formula & system & theory & remark & min. E_seg, E(most stable segregation site) − E(most stable site in bulk W) [eV] \\
\hline
Mg at the Σ5 (310)[001] symmetric tilt grain boundary in bcc W & 1.26 solute atoms per nm² & RPBE & the same calculation in r2SCAN missed its lab check & -0.23 \\